{"formula": "an interstitial O2 molecule in amorphous In-Ga-Zn oxide (In:Ga:Zn = 10:1:1)", "case": "at a site beside a void where it rests at charge 0 as a triplet O2 molecule, with O bonded to In at 2.64 Å, and O bonded to no metal, Fermi level at the conduction band minimum, against O2 gas", "xc": "HISS", "remark": "a learned potential made the glass; not checked against measurements, and a related check on crystals missed; without dispersion; one site in one model", "ΔEf (charge 0) [eV]": 1.32, "ΔEf (charge -1) [eV]": 0.23}
{"formula": "Cl substituting for Al at the coincidence interface of Al3Sc(111) with Si-terminated 3C-SiC(111)", "case": "one solute atom per 1.16 nm², with SiC strained 4.1% and 4.1% to fit a 4:13 surface-cell match at 13.9° rotation", "xc": "DFT (PBEsol)", "remark": "not checked against measurements; an idealized interface, with no sites tried inside the SiC", "min E_seg vs. substitutional solute in bulk Al₃Sc (E_seg < 0: segregation favored) [eV]": -1.34}
{"formula": "single gas-phase pair of neutral Y and Re atoms", "case": "for the lowest-energy unrestricted determinant found", "xc": "scalar-relativistic r²SCAN", "2M_S at R = 1.4 Å": 0.00, "2M_S at R = 1.5 Å": 0.00, "2M_S at R = 1.6 Å": 0.00, "2M_S at R = 1.8 Å": 2}
{"formula": "gas-phase reaction SiCl2(OiPr)2 → SiCl(OiPr)2 + Cl", "xc": "PBE0-D3(BJ)", "r(Si-Cl), leaving ligand, reactant geometry [Å]": 2.051, "total Mayer-Wiberg bond order to the leaving ligand": 0.85, "inverse compliance constant of the breaking bond [N/m]": 270, "Σq_Bader over the atoms of the leaving ligand, reactant state [e]": -0.77, "De to unrelaxed fragments [kJ mol⁻¹]": 484}
{"formula": "thermal ALD of Ir on Ir(211) from Ir(C2H4)2Cp, then H2O", "case": "doses: 10 Pa for 2 s then 100 Pa for 10 s, with 5 s purges", "xc": "a mean-field microkinetic model on RPBE//rev-vdW-DF2 (worse than guessing on published processes)", "remark": "this model missed its lab check; every site acts as a step edge in the model; the precursor already loosens a ligand as it lands; the model has no sink for the precursor's carbon, so any that stays limits growth; no sign that the precursor is stable", "highest temperature of the ALD window, scanned from 50 to 400 °C [°C]": 400}
{"formula": "H-terminated Si₀.₅Ge₀.₅(100)-(2×1) (one H per dimer atom) after adsorption of 1.6 O atoms/nm²", "case": "cell area 1.23 nm²", "xc": "r²SCAN+rVV10", "remark": "a rebuilt layer, which a real surface needn't reach; from a provisional projection; one random arrangement of the alloy", "initial average ICOHP of the back bonds to germanium and silicon left intact by the modification, for surface silicon that binds 1 of the introduced oxygen atoms [eV]": -5.29, "ICOHP_avg of unbroken back bonds to Ge and Si (modified surface, surface Si bonded to 1 added O) [eV]": -5.53}
{"formula": "B4 zinc oxide", "case": "Si replacing O", "xc": "DD-RSH-CAM", "remark": "a further charge may be stable", "upper limit of the stable charge-state range [e]": 4, "lower end of the stable charge-state range [e]": 0.00}
{"formula": "splitting of adsorbed CH₃Cl into adsorbed CH₃ and one chlorine adatom on the silicon-terminated (210) face of HfSi (axis lengths b < c < a)", "xc": "r²SCAN+rVV10//rev-vdW-DF2", "remark": "the same calculation in rev-vdW-DF2 missed its lab check", "forward barrier Ea,fwd, referenced to the adsorbed reactant [eV]": 0.72, "ETS relative to the gas-phase reactant [eV]": -0.14}
{"formula": "gaseous (tert-butylimido)tris(ethylmethylamido)tantalum (Ta(NtBu)(NEtMe)3)", "case": "C atom (bonded to 3 H and C; C-C 1.53 Å; one of 3 alike), free molecule", "xc": "RPBE ΔSCF on r²SCAN+rVV10 geometries", "remark": "its lab check passed, but lacked some of these elements", "C 1s binding energy (referenced to the vacuum level, calibrated to one measured line) [eV]": 289.66, "C 1s binding energy shift relative to C bonded to 4 H in gas-phase CH₄ [eV]": -1.18}
{"formula": "gas-phase reaction Zr(OH)(OMe)3 → Zr(OH)(OMe)2 + OMe", "xc": "a collision-limit estimate on ωB97M(2)//PBE0-D3(BJ)", "remark": "not checked against measurements", "log10(k∞,max/s⁻¹) at 200 °C": -32.7, "log10(k∞,max/s⁻¹) at 300 °C": -23.5, "log10(k∞,max/s⁻¹) at 400 °C": -17.1}
{"formula": "the gas-phase protolysis Ru(EtCp)2 + HI → Ru(EtCp)I + EtCpH", "case": "EtCpH: 1-ethylcyclopentadiene", "xc": "transition-state theory with Eckart tunneling on PW6B95-D3(BJ)//ωB97X-D3(BJ)", "remark": "the same calculation in ωB97M-V missed its lab check on rates", "log10 rate constant (cm3 molecule-1 s-1, 100 °C, high-P limit)": -29.2, "log10 rate constant (cm3 molecule-1 s-1, 200 °C, high-P limit)": -24.9, "log10 rate constant (cm3 molecule-1 s-1, 300 °C, high-P limit)": -22.8, "log10 rate constant (cm3 molecule-1 s-1, 400 °C, high-P limit)": -21.4}
{"formula": "Fd-3m Ge_(1−x)B_x with x = 0.781% (3.4×10²⁰ substitutional B atoms per cm³)", "case": "periodic neutral impurities, r2SCAN lattice of the undoped host, spin-orbit coupling neglected, conduction band minimum taken at the L point", "xc": "LAK on r²SCAN geometries", "remark": "not checked against measurements", "number of mobile holes per impurity atom": 1}
{"formula": "Si(100)-(2×1) with one OH and one H coadsorbed on each dimer in a non-alternating arrangement along the row", "case": "surface Si atom (bonded to O and 2 Si, and to O of the adsorbate; 1.4 Å below the adsorbate-free surface's top heavy atom) beside reacted acetic acid (inserted into a surface Si-Si bond), coverage = 0.85/nm2", "xc": "r²SCAN on r²SCAN+rVV10 geometries", "remark": "other products may be lower", "Bader charge on Si in the ground state [e]": 1.53, "Bader charge on core-ionised Si, counting the hole's positive charge [e]": 0.85}
{"formula": "amorphous Ga2O3", "case": "O atom (bonded to 3 Ga at 1.84 to 1.93 Å), defect-free, quenched sample 3", "xc": "HSE06 on r²SCAN geometries", "remark": "such values missed their lab check; a learned potential made the glass", "¹⁷O QCC (C_Q) [MHz]": 5.29}
{"formula": "a-InGaZnO₄ at a low density of 4.75 g/cm³", "case": "O atom (bonded to 2 Ga and 1 Zn; 3.45 Å from the defect) at an O vacancy holding two H (charge +2; as one H on metal and a hydroxyl; the missing O was bonded to 1 Ga and 2 Zn; nearest metals Ga at 1.8 Å, Zn at 2.5 Å, Zn at 2.8 Å, In at 3.1 Å and Ga at 3.7 Å)", "xc": "r2SCAN meta-GGA", "remark": "not checked against measurements; a learned potential made the glass; without the cell's charged background, about 0.2 eV higher per unit of positive charge; with the core hole its sign may differ", "O 1s binding energy shift without final-state effects, relative to the O average in the defect-free film [eV]": 0.11, "ΔEB(O 1s, initial state) with respect to the same site in the defect-free cell [eV]": 0.10}
{"formula": "a-In-Ga-O (cation ratio In:Ga = 3:1)", "case": "O atom (of a hydroxyl; neighbours Ga at 1.92 Å (which has 5 O), In at 2.14 Å (6 O), In at 2.25 Å (6 O); H at 1.021 Å; 1.02 Å from the defect) at interstitial H (charge +1; as a hydroxyl; nearest metals Ga at 2.4 Å, In at 2.5 Å, Ga at 2.5 Å, In at 2.5 Å and In at 2.6 Å)", "xc": "r²SCAN with half a core hole", "remark": "such values missed their lab check; a learned potential made the glass; the structure isn't a minimum in HSE06", "O K-edge NEXAFS onset shift referenced to the same atom without the defect [eV]": 2.05, "O K-edge XANES centroid shift (same atom, with defect minus without) [eV]": 1.31}
{"formula": "wurtzite Ga0.75Sc0.25N with Gd on 8.33% of the cation sites", "case": "stress-free, one quasi-random Ga32Sc12Gd4N48 cell, single domain", "xc": "r²SCAN+rVV10", "remark": "not checked against measurements", "elastic stiffness constant C11 [GPa]": 267, "elastic stiffness constant C12 [GPa]": 142, "elastic stiffness constant C13 [GPa]": 119, "elastic stiffness constant C33 [GPa]": 228, "elastic stiffness constant C44 [GPa]": 73}
{"formula": "ferroelectric Pca2_1 HfO₂(001) film sandwiched between Ta-terminated TaC(111) electrodes under short-circuit conditions", "case": "8 cation monolayers, rocksalt TaC epitaxially strained to the ferroelectric, atomically sharp interfaces, monodomain, P referenced to the Fm-3m fluorite phase", "xc": "r²SCAN+rVV10", "remark": "the same calculation in HSE06 missed its lab check", "Schottky barrier for electrons ΦBn (P away from the contact) [eV]": 1.39, "electron Schottky barrier height with polarization pointing toward the interface [eV]": 2.01, "Φp (P pointing away from the interface) [eV]": 3.61, "Φp (P pointing toward the interface) [eV]": 2.99}
{"formula": "bare Mo(110)", "case": "reaction OMe* + H* → MeOH (ligand's removal by adsorbed hydrogen; following MeOH → OMe* + H*), 1.12 nm² cell", "xc": "r²SCAN+rVV10", "R(H-O) in the transition-state geometry, new bond [Å]": 1.18, "TS bond length r(H–Mo), shortest of 3 bonds broken in the reaction [Å]": 2.26, "length of the longest of 3 scissile H–Mo bonds in the TS geometry [Å]": 4.27, "TS bond length r(O–Mo), shortest of 3 bonds broken in the reaction [Å]": 2.24, "length of the longest of 3 scissile O–Mo bonds in the TS geometry [Å]": 3.56, "lower bound on the magnitude of the imaginary frequency at the transition state [1/cm]": 1143}
{"formula": "wz-Zn₀.₆₇Mg₀.₃₃O with a cation-site Be concentration of 16.7%", "case": "zero pressure, one Zn₂₄Mg₁₆Be₈O₄₈ SQS", "xc": "r²SCAN+rVV10", "effective number of nearest neighbors of O": 3.6, "average bond length of O [Å]": 1.886}
{"formula": "bare AlN(10-10)", "case": "C atom (in CH3; bonded to 3 H, and to Al of the surface; one of 2 alike) of reacted InMe3 (split into CH3In (on N) and 2 × CH3 (on Al)), coverage 1.08 per nm²", "xc": "r²SCAN on r²SCAN+rVV10 geometries", "remark": "other products may be lower", "Bader charge on C in the ground state [e]": -0.68, "Bader charge on core-ionised C, counting the hole's positive charge [e]": -1.33, "Bader electron gain ΔN of the adsorbate in response to core ionization (overestimates the transferred charge)": 0.20, "peak-to-peak variation of the initial-state carbon 1s shift among like atoms [eV]": 0.20}
{"formula": "bare TiN(100)", "case": "reaction [C4H12NSi]* + Zr(NMe2)4 → NMe2* + [C4H12NSi]Zr(NMe2)3* (Zr(NMe2)4 = tetrakis(dimethylamido)zirconium) at a full inhibitor layer of bis(dimethylamino)dimethylsilane (bound by SiMe2(NMe2)2 → SiC4H12N* + C2H6N*; 1.1 per nm²), 1.78 nm² cell, gas at 10 Pa", "xc": "transition-state theory on rev-vdW-DF2//r²SCAN+rVV10", "remark": "not checked against measurements; a higher saddle may lie on the way; from a constrained structure, not a true saddle; with estimated vibrations", "Arrhenius Ea of the reaction from the adsorbed state at 250 °C [eV]": 2.87, "log10 of the forward rate constant from the adsorbed state (s⁻¹) at 250 °C": -20.2, "base-10 logarithm of the per-site forward rate in s⁻¹ at 250 °C, assuming no reverse reaction": -29.5}
{"formula": "O vacancy near the SiO₂/4H-SiC interface on the polar basal-plane faces", "case": "0.9 Å into the amorphous SiO2 from interface 1, the Si face, (0001), of 4H-SiC against SiO2, total charge 0, reaction: Si-Si + H2O → Si-OH + H-Si", "xc": "HSE06 + transition-state theory with a kT/h prefactor", "remark": "one path at one site in one model; the bonds that change differ from those named; an end point may not be fully relaxed; more than one step, with one saddle converged; not checked against measurements", "log10 kf (kf in s⁻¹, ZPE-corrected) at 125 °C": -11.3, "log10 kf (kf in s⁻¹, ZPE-corrected) at 400 °C": -1.2, "decadic logarithm of the ZPVE-corrected rate constant of the reverse reaction in s⁻¹ at 125 °C": -15.5, "decadic logarithm of the ZPVE-corrected rate constant of the reverse reaction in s⁻¹ at 400 °C": -3.7}
{"formula": "SiBr₃I* → SiBr₃* + I* on the Si-terminated TaSi₂(10-12) surface", "xc": "rev-vdW-DF2", "remark": "this method missed its lab check", "forward barrier Ea,fwd, referenced to the adsorbed reactant [eV]": 0.17, "ETS relative to the gas-phase reactant [eV]": -0.41}